Computed values

* NaCaSb (space group F-43m, no. 216): r²SCAN theoretical min. direct gap 2.24 eV, theoretical band-gap energy (incl. SOC) 1.82 eV
* Cu3Be2B3Te8 (space group P2221): HSE theoretical E_gap 1.9 eV
* Pd5Se2 (space group C2/c, no. 15): r²SCAN shear elastic modulus 26 GPa, Young's modulus of elasticity 72 GPa
* Mn16Ni47B (space group I4/mmm, no. 139): r²SCAN shear elastic modulus 95 GPa, Young's modulus of elasticity 244 GPa
* CsHf2Ge2As2 (space group I4/mmm): r²SCAN+rVV10 net magnetization 0.0 μ_B/atom
* Th3Ni13B2 (space group P6/mmm, no. 191): r²SCAN enthalpy of formation -0.4 eV atom⁻¹
* hexagonal Co2Ge (space group P63/mmc), (11-20) surface: r²SCAN (remark: perhaps lowered by a distortion) surface formation energy 1.4 J m-2
* Ge24N31H (space group R3m, no. 160): r²SCAN volume per atom 10 Å³ per atom
* Ni3RhPt2(131) slab (space group Cmmm, no. 65): r²SCAN r2SCAN-calculated oxygen adsorption energy ΔE_O 0.32 eV
* SrCa2Ni3Ir3 (space group P2, no. 3): r²SCAN mass density 10.08 g/cm^3, energy relative to the most stable decomposition products 24 meV/atom, atomisation energy per atom 4.92 eV atom⁻¹, density of states at the Fermi level 0.47 per eV per atom
* NaCaSn3GeAs4 (space group Pm): r²SCAN+rVV10 elongation of the Wulff polyhedron 1.02, equilibrium crystal shape (ECS) flatness 1.26, percentage area of the main crystallographic form in the equilibrium habit 43 %, weighted surface energy γ̄ (Wulff shape) 0.58 J m-2, energy of formation of a 5 nm nanocrystal -0.329 eV atom⁻¹, ECS sphericity 0.87
* Nb7O8 (space group Cmmm, no. 65): r²SCAN enthalpy of formation -2.3 eV atom⁻¹